{"formula": "CoSi", "sg": "P2₁3", "case": "unsupported 0.76-nm-thick nanosheet with (111) faces, made, asymmetric 12-layer slab, Co-terminated top cut 0.71 Å above the underlying Si layer, ordered N adlayer of 3 atoms nm⁻² on top, 300 K, transport direction [101̄], atom-resolved by atomic-sphere projection", "xc": "r2SCAN", "remark": "magnetic here, unlike the bulk, perhaps spuriously; functionals differ widely on its moments", "fraction of the ballistic conductance carried by layer 6 from the top (Si) [%]": 2.4, "fraction of the ballistic conductance carried by layer 7 from the top (Co) [%]": 18.5, "fraction of the ballistic conductance carried by layer 8 from the top (Si) [%]": 0.8, "fraction of the ballistic conductance carried by layer 9 from the top (Co) [%]": 5.0, "fraction of the ballistic conductance carried by layer 10 from the top (Si) [%]": 2.8, "fraction of the ballistic conductance carried by layer 11 from the top (Co) [%]": 20.1}
{"formula": "MoP", "sg": "P6̄m2", "case": "unsupported 0.84-nm-thick nanosheet with (101̄0) faces, made, asymmetric slab of 6 atomic layers, ordered O adlayer of 9.7 atoms/nm² on the P-terminated top surface, T = 300 K, transport along [0001], projected onto atomic spheres", "xc": "r2SCAN", "fraction of the ballistic conductance carried by layer 6 from the top (Mo) [%]": 56.6}
{"formula": "ScAl", "sg": "Pm-3m", "case": "free-standing 4.06 nm thick (110) film, 17 atomic layers, 300 K, current along [001], by projection on atomic spheres", "xc": "r2SCAN", "ballistic conductance projected onto layer 13 from the top (Al + Sc), normalized to the total [%]": 5.4, "ballistic conductance projected onto layer 14 from the top (Al + Sc), normalized to the total [%]": 4.6, "ballistic conductance projected onto layer 15 from the top (Al + Sc), normalized to the total [%]": 5.6, "ballistic conductance projected onto layer 16 from the top (Al + Sc), normalized to the total [%]": 7.3, "ballistic conductance projected onto layer 17 from the top (Al + Sc), normalized to the total [%]": 6.9}
{"formula": "TiSi₂", "sg": "Fddd", "case": "unsupported 2.98-nm-thick nanosheet with (001) faces, made, lattice parameters a < b < c, film of 14 atomic layers with ordered nitrogen adsorption on the top side (5.1 atoms nm⁻²), conduction along [11̄0] at 300 K, resolved by projection onto atom-centered spheres", "xc": "r2SCAN", "remark": "magnetic here, unlike the bulk, perhaps spuriously; functionals differ widely on its moments", "ballistic conductance projected onto layer 6 from the top (Ti + Si), normalized to the total [%]": 7.2, "ballistic conductance projected onto layer 7 from the top (Ti + Si), normalized to the total [%]": 7.2, "ballistic conductance projected onto layer 8 from the top (Ti + Si), normalized to the total [%]": 7.1, "ballistic conductance projected onto layer 9 from the top (Ti + Si), normalized to the total [%]": 7.0, "ballistic conductance projected onto layer 10 from the top (Ti + Si), normalized to the total [%]": 6.3, "ballistic conductance projected onto layer 11 from the top (Ti + Si), normalized to the total [%]": 6.1}
{"formula": "NiSi", "sg": "Pnma", "case": "free-standing 1.28 nm thick (100) film, 20 atomic layers, both faces Si-terminated and cut 0.87 Å above the next Ni layer, with 5.4 Cl atoms/nm² adsorbed in an ordered layer on the top face, 300 K, current along [010], by projection on atomic spheres", "xc": "r2SCAN", "fraction of the ballistic conductance carried by layer 6 from the top (Ni) [%]": 7.5, "fraction of the ballistic conductance carried by layer 7 from the top (Ni) [%]": 6.9, "fraction of the ballistic conductance carried by layer 8 from the top (Si) [%]": 1.5, "fraction of the ballistic conductance carried by layer 9 from the top (Si) [%]": 1.6, "fraction of the ballistic conductance carried by layer 10 from the top (Ni) [%]": 6.5, "fraction of the ballistic conductance carried by layer 11 from the top (Ni) [%]": 7.0}